Computed values

rev-vdW-DF2//r2SCAN+rVV10 gives the etch step (*Ge)2(*GeF)GeF + MeOH(g) → (*Ge)2(*GeF)Ge(OCH3) + HF(g) (MeOH replacing F) on Ge(100)-(2×1), with one F on each dimer atom (1.28 nm² cell) (remark: not checked against measurements) an adsorption energy ΔE_ads of the unreacted species (more negative = more strongly bound) of -0.69 eV, a reaction energy from separated reactants to separated products of -0.05 eV, an energy change on forming the adsorbed products from the separated reactants of -0.66 eV and a desorption energy E_des of the volatile product of 0.61 eV.

r2SCAN+rVV10 gives the reaction Zr(NMe2)4 → Zr(NMe2)3* + NMe2* (dissociative adsorption) on m-ZrO2(-111) surface, adsorbate-free (in-plane supercell area of 1.33 nm²) (remark: not checked against measurements) a binding energy of the reactant to the surface (negative if bound) of -3.69 eV and a ΔE from the isolated reactants to the product at the lowest-energy site found of -4.01 eV.

ωB97M-V//r2SCAN+rVV10 predicts that the ligand transfer F* + SiCl(CH3)3 → Cl* + SiF(CH3)3, which hands Cl to a top Hf atom (originally bonded to 6 F) on amorphous HfF4 (a-HfF4) (surface area of 1.39 nm² per cell) (remark: not checked against measurements; one site of one small amorphous model) has an adsorption energy E_ads prior to reaction, with negative values for exothermic adsorption of -0.82 eV, a reaction energy from the separated reactants to the separated products of -0.21 eV, an energy of the adsorbed product state with respect to the separated reactants of -1.23 eV and a ΔE_des of the gaseous product of 1.02 eV.

HSE06-D3(BJ)//r2SCAN+rVV10 with a ωB97M-V cluster correction gives the reaction La-O-H* + InMe3 → La-O-InMe2* + CH4 (next cycle's ligand exchange; following O-H* + LaCp3 → O-La(C5H5)2* + CpH and then O-La(C5H5)2* + H2O → O-La(C5H5)(OH)* + CpH and then O-La(C5H5)(OH)* + H2O → O-La(OH)2* + CpH; the grafted La is bonded to two O and two OH of the surface) on (101) face of α-cristobalite (SiO2) bearing 4.9 single silanols (≡Si–OH) per square nanometre (in-plane supercell area of 1.63 nm²) (remark: not checked against measurements; the reference surface relaxed to a lower form; the starting fragment isn't quite the equation's) a binding energy of the reactant to the surface (negative if bound) of -1.28 eV, a reaction energy from separated reactants to separated products of -1.82 eV, a pre-desorption reaction energy E_rxn (vs. separated reactants) of -1.94 eV and a volatile by-product desorption energy of 0.12 eV.

RPBE//r2SCAN+rVV10 gives the etch step (*Si)3CH + Cl(g) → (*Si)3C• + HCl(g) (Cl• taking H) on 4H-SiC(000-1) with one H on each top C atom (surface area of 0.98 nm² per cell) (remark: not checked against measurements; on the hexagonally stacked one of this polytype's two terraces; the gas has taken charge in one state, which semilocal DFT tends to put too low; without the halogen atom's spin-orbit coupling) an adsorption energy E_ads prior to reaction, with negative values for exothermic adsorption of -1.05 eV.

rev-vdW-DF2//r2SCAN+rVV10 predicts that the reaction OH* + NH3 → NH2* + H2O (surface group's replacement) on bixbyite In2O3(111) ALD starting surface with 3.4 bridging hydroxyls (OH) per nm² (A = 1.78 nm² per surface cell) (remark: not checked against measurements) has an E_ads of the unreacted molecule (negative = bound) of -0.99 eV, a reaction energy from separated reactants to separated products of 0.26 eV, a pre-desorption reaction energy, from separated reactants to adsorbed products of -0.48 eV and an energy of desorption of the gaseous product of 0.74 eV.

RPBE//r2SCAN+rVV10 gives the reaction PH2C(CH3)3(g) → PH2* + C(CH3)3* (dissociative adsorption; the two halves go to the two atoms of one dimer) at whichever two nearby dimer atoms give the lowest path (bare Si and bare Si) on clean Si(001)-2×1 (2.36 nm² cell) (remark: not checked against measurements) an E_ads of the unreacted molecule (negative = bound) of -0.77 eV.

rev-vdW-DF2//r2SCAN+rVV10 predicts that the etch step (*N)2(*NH)SiCl + HF(g) → (*N)2(*NH)SiF + HCl(g) (HF replacing Cl) on β-Si3N4(0001) with a mixed termination of 6.0 NH2 nm⁻² and 6.0 NH nm⁻² (simulation cell of 1.50 nm²) (remark: not checked against measurements) has an adsorption energy ΔE_ads of the unreacted species (more negative = more strongly bound) of -0.77 eV.

r2SCAN+rVV10 predicts that the ligand transfer F* + B(NMe2)3 → NMe2* + BF(NMe2)2, which hands NMe2 to a top Ga atom (originally bonded to 3 F and 2 O) on fluorinated β-Ga2O3(010) with 11.6 F/nm² (surface area of 1.37 nm² per cell) (remark: not checked against measurements; the surface is metastable, as it has a lower form) has an adsorption energy E_ads prior to reaction, with negative values for exothermic adsorption of -1.38 eV, a reaction energy from the separated reactants to the separated products of -1.16 eV, an energy of the adsorbed product state with respect to the separated reactants of -1.88 eV and a ΔE_des of the gaseous product of 0.72 eV.

rev-vdW-DF2//r2SCAN+rVV10 predicts that the reaction GaCl(g) + H* → GaHCl* (insertion in a surface bond) at a surface N atom on AlN(000-1) under H coverage (H on 75% of the outermost-layer atoms, 1.00 nm² cell) (remark: not checked against measurements) has a binding energy of the reactant to the surface (negative if bound) of -1.30 eV and a reaction energy ΔE (separated reactants → product) of -0.63 eV.

rev-vdW-DF2//r2SCAN+rVV10 gives the etch step CH3Cl(g) → CH3 (on 1 O) + Cl (on 1 Al), with the surface's O-Al and O-Al formed (CH3Cl breaking its C-Cl bond) on adsorbate-free α-Al2O3(0001) (surface area of 1.37 nm² per cell) (remark: not checked against measurements) an adsorption energy E_ads prior to reaction, with negative values for exothermic adsorption of -0.84 eV and a reaction energy relative to the separated reactants of -1.67 eV.

HSE06-D3(BJ)//r2SCAN+rVV10 gives the ligand transfer F* + TiCl4 → Cl* + TiFCl3, which hands Cl to a top Hf atom (originally bonded to 5 F and 3 O; already with 2 Cl in place of as many F; already 2.8 Å from its original site) on F-covered monoclinic HfO2(-111), 18.3 F atoms/nm² (surface area of 1.31 nm² per cell) (remark: not checked against measurements; a ligand has nearly transferred in the adsorbed state; the starting surface has a lower form; the surface is metastable, as it has a lower form) an adsorption energy E_ads prior to reaction, with negative values for exothermic adsorption of -1.19 eV.

r2SCAN+rVV10 predicts that the reaction Ti(NMe2)4 → Ti(NMe2)3* + NMe2* (dissociative adsorption) on bare Re(0001) (1.05 nm² cell) (remark: not checked against measurements) has an E_ads of the unreacted molecule (negative = bound) of -3.70 eV, a reaction energy from separated reactants to product of -3.14 eV and a reaction energy relative to the separated reactants, product at the best site found of -3.82 eV.

ωB97M-V//r2SCAN+rVV10 gives the ligand transfer F* + SiHCl3 → Cl* + SiHFCl2, which hands Cl to a top Li atom (originally bonded to 5 F) on LiF surface with (100) orientation (surface area of 1.18 nm² per cell) (remark: not checked against measurements) an adsorption energy E_ads prior to reaction, with negative values for exothermic adsorption of -0.38 eV, a reaction energy from the separated reactants to the separated products of -0.24 eV, an energy of the adsorbed product state with respect to the separated reactants of -0.66 eV and a ΔE_des of the gaseous product of 0.42 eV.

ωB97M-V//r2SCAN+rVV10 gives the ligand transfer O* + CF4 → O-CF3* + F*, which hands F to a top Y atom (originally bonded to 5 O) on bare bixbyite-type Y2O3(111) (surface area of 1.94 nm² per cell) (remark: not checked against measurements) an adsorption energy E_ads prior to reaction, with negative values for exothermic adsorption of -0.40 eV.

rev-vdW-DF2//r2SCAN+rVV10 predicts that the reaction N2H4 → NHNH2* + H* (dissociative adsorption) on bare Pd(111) (1.05 nm² cell) (remark: not checked against measurements; its electronic state is in doubt) has an E_ads of the unreacted molecule (negative = bound) of -1.18 eV and a reaction energy from separated reactants to product of -1.19 eV.

RPBE//r2SCAN+rVV10 gives the reaction SiH2Cl2(g) + H* → SiH2Cl* + HCl(g) (exchange with a surface group; the molecule's Cl atom bonds to the surface group's H atom, and the rest of the molecule stays on the surface) at a surface N adatom on H-covered GaN(0001)-2×2 with N adatoms (1.05 nm² cell) (remark: not checked against measurements) an E_ads of the unreacted molecule (negative = bound) of 0.28 eV, a reaction energy from separated reactants to separated products of 0.52 eV, a pre-desorption reaction energy, from separated reactants to adsorbed products of 0.58 eV and an energy of desorption of the gaseous product of -0.06 eV.

ωB97M-V//r2SCAN+rVV10 gives the ligand transfer F* + AlCl3 → Cl* + AlFCl2, which hands Cl to a top In atom (originally bonded to 6 F) on InF3 surface with (01-12) orientation (surface area of 1.17 nm² per cell) (remark: not checked against measurements) an adsorption energy E_ads prior to reaction, with negative values for exothermic adsorption of -2.42 eV, a reaction energy from the separated reactants to the separated products of -0.56 eV, an energy of the adsorbed product state with respect to the separated reactants of -1.98 eV and a ΔE_des of the gaseous product of 1.42 eV.

rev-vdW-DF2//r2SCAN+rVV10 gives the reaction O-H* + SiH2Cl2 → O-SiH2Cl* + HCl (first ligand exchange) on hydroxylated anatase TiO2(001), with 4.7 terminal OH per nm² (1.28 nm² cell) (remark: not checked against measurements; a more strongly bound state lies off this path) an E_ads of the unreacted molecule (negative = bound) of -0.37 eV.

rev-vdW-DF2//r2SCAN+rVV10 predicts that the reaction OH* + N2H4 → NHNH2* + H2O (surface group's replacement) on hydroxylated wurtzite ZnO(0001) with 5.6 bridging OH/nm² (A = 1.08 nm² per surface cell) (remark: not checked against measurements; a more strongly bound state lies off this path; the polar slab has an unscreened field) has an E_ads of the unreacted molecule (negative = bound) of -1.42 eV.

rev-vdW-DF2//r2SCAN+rVV10 predicts that the ligand transfer Cl* + BBr3 → Br* + BClBr2, which hands Br to a top Cu atom (originally bonded to 3 Cl) on CuCl surface with (110) orientation (surface area of 1.60 nm² per cell) (remark: not checked against measurements; the whole slab distorted, so it may not be the real surface) has an adsorption energy E_ads prior to reaction, with negative values for exothermic adsorption of -0.46 eV, an energy of the adsorbed product state with respect to the separated reactants of -0.03 eV and a ΔE_rxn (separated reactants → separated products, lowest-energy surface configuration found) of -0.34 eV.

r2SCAN+rVV10 gives the etch step CCl4(g) → CCl3 (on 2 Mg) + Cl (on 2 Mg), where the CCl3 is held only through its Cl, with no bond from its C to the surface (CCl4 breaking its C-Cl bond) on uncovered MgO (100) crystal face (simulation cell of 1.41 nm²) (remark: not checked against measurements) an adsorption energy ΔE_ads of the unreacted species (more negative = more strongly bound) of -0.54 eV.

r2SCAN+rVV10 gives the reaction Zn(C2H5)2(g) → ZnC2H5* + C2H5* (dissociative adsorption) at two atoms of one trimer (bare As and bare As) on bare InAs(111)B-(2×2) (A = 1.92 nm² per surface cell) (remark: not checked against measurements) an E_ads of the unreacted molecule (negative = bound) of -0.66 eV and a reaction energy from separated reactants to product of -1.28 eV.

HSE06-D3(BJ)//r2SCAN+rVV10 predicts that the ligand transfer F* + AlCl(CH3)2 → CH3* + AlFCl(CH3), which hands CH3 to a top Zn atom (originally bonded to 5 F; already with 1 CH3 in place of as many F) on ZnF2 surface with (110) orientation (surface area of 1.65 nm² per cell) (remark: not checked against measurements) has an adsorption energy E_ads prior to reaction, with negative values for exothermic adsorption of -2.15 eV and an energy of the adsorbed product state with respect to the separated reactants of -1.18 eV.